Calculated properties

* ILiMgTe (R3m, rhombohedral): DFT-r2SCAN (remark: doubtful) orientationally averaged effective hole mass (harmonic average) 0.536 m₀
* Se6Sn2Zr (P-3m1, trigonal): r2SCAN-L orientationally averaged effective hole mass (harmonic average) 0.326 m₀
* AgBaNaS3SnTe (P1, triclinic): DFT-PBEsol orientationally averaged effective hole mass (harmonic average) 0.892 m₀, Hill shear modulus 12.30 GPa, aggregate Young's modulus Y (VRH) 32.39 GPa, maximum zone-centre vibrational frequency of the computational cell 334.2 1/cm, Poisson's ratio (Hill) 0.317, longitudinal acoustic velocity (polycrystalline average) 3.113 km s⁻¹
* Ag3Cs3P2 (R-3m, rhombohedral): DFT-PBEsol orientationally averaged effective hole mass (harmonic average) 1.028 m₀, Hill shear modulus 8.43 GPa, aggregate Young's modulus Y (VRH) 22.60 GPa, elastic tensor component C11 35.84 GPa, elastic tensor component C12 12.14 GPa
* Ba2H2Se (I4/mmm, tetragonal): DFT-HSE06 (remark: doubtful) orientationally averaged effective hole mass (harmonic average) 2.892 m₀
* ORa2S (Imm2, orthorhombic): DFT (LDA) orientationally averaged effective hole mass (harmonic average) 0.983 m₀
* At2KNaO6 (R3, rhombohedral): DFT-PBEsol orientationally averaged effective hole mass (harmonic average) 0.161 m₀, Hill shear modulus 27.18 GPa, aggregate Young's modulus Y (VRH) 68.91 GPa, maximum zone-centre vibrational frequency of the computational cell 680.5 1/cm, alloy formation enthalpy from the R3c parent compounds KO3At and NaO3At 12.52 meV per atom, Poisson's ratio (Hill) 0.268
* Bi2O8Sb4Se (P-1, triclinic): DFT-PBEsol orientationally averaged effective hole mass (harmonic average) 1.033 m₀, Hill shear modulus 19.82 GPa, aggregate Young's modulus Y (VRH) 45.68 GPa, Poisson's ratio (Hill) 0.152, longitudinal acoustic velocity (polycrystalline average) 2.687 km s⁻¹
* dimagnesium iron hexahydride (Mg2FeH6) (Fm-3m, cubic): LDA (VWN) (remark: doubtful) orientationally averaged effective hole mass (harmonic average) 6.816 m₀
* Ga2AlP2Sb (I-4m2): DFT-PBEsol orientationally averaged effective hole mass (harmonic average) 0.163 m₀, Hill shear modulus 40.96 GPa, aggregate Young's modulus Y (VRH) 103.3 GPa, elastic tensor component C11 137.7 GPa, elastic tensor component C12 28.47 GPa
* Lu2NbO8Ta (I-4, tetragonal): AM05 orientationally averaged effective hole mass (harmonic average) 1.946 m₀
* MgPbP2O8 (C2/m): DFT-r2SCAN orientationally averaged effective hole mass (harmonic average) 2.073 m₀
* Ag2Ba2Cl2SeTe (P4mm, tetragonal): DFT-PBEsol orientationally averaged effective hole mass (harmonic average) 0.507 m₀, Hill shear modulus 14.90 GPa, aggregate Young's modulus Y (VRH) 39.81 GPa, elastic tensor component C11 71.32 GPa, elastic tensor component C12 24.40 GPa
* AlPSSi (P3m1, trigonal): rev-vdW-DF2 orientationally averaged effective hole mass (harmonic average) 0.470 m₀, Hill shear modulus 22.50 GPa, aggregate Young's modulus Y (VRH) 56.14 GPa, elastic tensor component C11 137.5 GPa, elastic tensor component C12 29.89 GPa
* Pb2MgSSe2 (Imm2): DFT (LDA) orientationally averaged effective hole mass (harmonic average) 0.213 m₀
* S3SeTe2Y4 (C2, monoclinic): GLLB-SC orientationally averaged effective hole mass (harmonic average) 0.444 m₀
* LiO6Pb2Sc (R3, rhombohedral): BLYP (remark: doubtful) orientationally averaged effective hole mass (harmonic average) 2.541 m₀
* Y2InBiO7 (Ama2): DFT-PBEsol (remark: doubtful) orientationally averaged effective hole mass (harmonic average) 2.068 m₀
* Mg3Se2Te2Zn (Amm2, orthorhombic): DFT-PBEsol (remark: doubtful) orientationally averaged effective hole mass (harmonic average) 0.356 m₀
* Co3IrSb4Te4 (R3): DFT-PBEsol (remark: doubtful: the gap is so narrow that the bands may be inverted) orientationally averaged effective hole mass (harmonic average) 0.301 m₀
* KS2Sc (P-3m1, trigonal): DFT-r2SCAN orientationally averaged effective hole mass (harmonic average) 0.521 m₀
* AsB4NP2 (R3m, rhombohedral): MGGAC orientationally averaged effective hole mass (harmonic average) 0.308 m₀
* AgCa2GaSe4 (I-42m, tetragonal): DFT-r2SCAN orientationally averaged effective hole mass (harmonic average) 2.135 m₀
* BaCaCdTe3 (Cmcm): TASK orientationally averaged effective hole mass (harmonic average) 0.472 m₀
* AuIRb2 (R-3m, rhombohedral): DFT-r2SCAN (remark: doubtful) orientationally averaged effective hole mass (harmonic average) 4.349 m₀
* GeK2MgS2Se2 (C2, monoclinic): vdW-DF2 (remark: doubtful) orientationally averaged effective hole mass (harmonic average) 1.493 m₀
* NaPS2 (C2/c, monoclinic): TASK orientationally averaged effective hole mass (harmonic average) 0.979 m₀
* KNaO (Cmce, orthorhombic): DFT-PBEsol (remark: doubtful) orientationally averaged effective hole mass (harmonic average) 2.866 m₀
* BeZnSnSiAs4 (I-4): DFT-PBEsol orientationally averaged effective hole mass (harmonic average) 0.138 m₀
* InGeTe3 (R-3): HSE06+D3(BJ) orientationally averaged effective hole mass (harmonic average) 0.407 m₀, Hill shear modulus 19.66 GPa, aggregate Young's modulus Y (VRH) 49.50 GPa, elastic tensor component C11 85.36 GPa, elastic tensor component C12 27.69 GPa, elastic tensor component C13 15.04 GPa
* HgMgSe3Zn (Pmm2, orthorhombic): DFT-PBEsol orientationally averaged effective hole mass (harmonic average) 0.210 m₀, Hill shear modulus 17.90 GPa, aggregate Young's modulus Y (VRH) 48.35 GPa, Poisson's ratio (Hill) 0.350, longitudinal acoustic velocity (polycrystalline average) 3.698 km s⁻¹
* Cu2LiNaS2 (Imm2, orthorhombic): HSE12s orientationally averaged effective hole mass (harmonic average) 0.398 m₀, maximum zone-centre vibrational frequency of the computational cell 340.0 1/cm, alloy formation enthalpy from the P63/mmc parent compounds NaCuS and LiCuS 14.60 meV per atom